trigonal InGa3Al2P6 in P3m1, trigonal; HSE06+D3(BJ); theoretical bandgap 1.80 eV